## Ti on the Co site at the coincidence interface between B20 CoSi(001) and O-terminated α-quartz SiO$_2$(0001), 1.54 nm² of interface per solute atom, surface cell ratio 8:7, relative rotation 0°, residual SiO$_2$ strain 2.9% / 1.8%
RPBE results
remark: not checked against measurements; an idealized interface, with no sites tried inside the SiO2; the partner has distorted; the host has moments that may be an artifact; the interface was relaxed in a higher electronic state
solute binding energy at the most stable site relative to a substitutional site in bulk CoSi, negative if bound: -2.77 eV